DFT results

crystal  space group  method  remark  result
tetragonal MgHg2F6  P4_2/mnm, tetragonal  r2SCAN  -  electron band mass 0.47 m₀
Ba2YCu2CoO7  Pmmm  r2SCAN+U  -  shear modulus G 62.5 GPa; Young's modulus of elasticity 160 GPa; Poisson's coefficient ν 0.28; density 6.32 g/cm³; bulk modulus B 112 GPa; universal anisotropic index 0.76
orthorhombic Sr3Pd2Sb3  Cmcm, orthorhombic  r2SCAN+rVV10  -  C44 33.6 GPa; C55 36.9 GPa; C66 35.7 GPa
orthorhombic Ba3ZnIn4  Pmmn, orthorhombic  r2SCAN  -  bulk modulus K 29 GPa
trigonal Nb10Ge6S  P-31m, trigonal  r2SCAN  -  interband imaginary permittivity ε″ at 3 eV 16; interband imaginary permittivity ε″ at 5 eV 13
La2BC2  I4/mmm  r2SCAN  -  colour parameter L* 50; CIE 1976 a* coordinate 6; b* -7; chroma C* 9
hexagonal HoAl3C3  P6_3/mmc, hexagonal  r2SCAN shifted to the HSE06 gap  4f levels left out  calculated onset–gap separation (E_onset − E_gap) 1.18 eV; photon energy hν at the 10 per micron onset of direct absorption 2.07 eV; direct optical absorption coefficient α at λ = 589 nm 13 per μm; theoretical maximum power conversion efficiency of a 0.5 μm thick solar cell from direct absorption 5.3 %
K2Co(SeO4)2·2H2O  P-1  r2SCAN+U  -  bulk modulus K 34 GPa